Calculated properties

* Pt3TeS2Se3 (P3m1, No. 156), neutral Pt on the Se site (PtSe) (site 2 of 3), 36-atom cell, from the pure elements: HSE06+D3(BJ) (remark: doubtful: it includes the strain energy of another functional's geometry) formation energy E_f 1.46 eV
* Li2TaO3 (C2/m, No. 12), neutral Li monovacancy (VLi) (site 3 of 3), 36-atom cell, from the pure elements: hybrid DFT (HSE06) (remark: doubtful: it includes the strain energy of another functional's geometry) formation energy E_f 2.09 eV
* ScTiAl6 (P4/mmm, No. 123), neutral Sc on the Al site (ScAl) (next to 8 Al and 4 Ti), 32-atom cell, from the pure elements: DFT (r2SCAN) formation energy E_f 0.51 eV
* Rh2Cu5 (P-1), neutral Rh vacancy, 28-atom cell, Cu-rich: hybrid DFT (HSE06) (remark: doubtful: it includes the strain energy of another functional's geometry) formation energy E_f 0.93 eV
* Sr2NiCu (R3m, No. 160), neutral Ni monovacancy (VNi), 28-atom cell, from the pure elements: hybrid DFT (HSE06) (remark: doubtful: it includes the strain energy of another functional's geometry) formation energy E_f 0.28 eV
* Rh4NiSi2 (R-3m, No. 166), neutral Rh monovacancy (VRh) (5-fold site), 28-atom cell, from the pure elements: DFT (PBEsol) formation energy E_f 0.59 eV
* GeNO2 (Pm), neutral Ge vacancy (site 1 of 2), 32-atom cell, from the pure elements: rVV10 formation energy E_f 10.42 eV
* Ta2CN (P-6m2, No. 187), neutral N interstitial (N_i), 32-atom cell, from the pure elements: DFT (r2SCAN) formation energy E_f -0.55 eV
* ordered HfS1.5Se0.5 (Pm, No. 6), neutral Hf interstitial (Hf_i), 24-atom cell, from the pure elements: r²SCAN+D3(BJ) formation energy E_f -0.89 eV
* B3P2As (P3m1, No. 156), neutral P monovacancy (VP) (site 1 of 2), 24-atom cell, from the pure elements: LAK (remark: doubtful: it includes the strain energy of another functional's geometry) formation energy E_f 4.88 eV
* LaTa3O9 (Pnma, No. 62), neutral O monovacancy (VO) (site 4 of 6), 52-atom cell, from the pure elements: DFT (r2SCAN) formation energy E_f 5.62 eV
* YbRu2Si2 (I4/mmm, No. 139), neutral Ru monovacancy (VRu), 25-atom cell, from the pure elements: DFT (r2SCAN) (remark: doubtful) formation energy E_f 2.42 eV
* Hf3Co2Ga4 (P3), neutral Co vacancy (next to 6 Ga and 3 Hf), 27-atom cell, from the pure elements: DFT (PBEsol) formation energy E_f 1.62 eV
* Al4P2AsSb (Amm2, No. 38), neutral As on the Sb site (AsSb), 48-atom cell, from the pure elements: DFT (PBEsol) formation energy E_f -0.99 eV
* CaTaGe (P4/nmm, No. 129), neutral C interstitial (C_i), 24-atom cell, from the pure elements: r²SCAN+SOC (remark: doubtful: it includes the strain energy of another functional's geometry) formation energy E_f -0.67 eV
* CaAuF4 (I4/mcm, No. 140), neutral Au monovacancy (VAu), 24-atom cell, from the pure elements: DFT (r2SCAN) (remark: doubtful) formation energy E_f 0.31 eV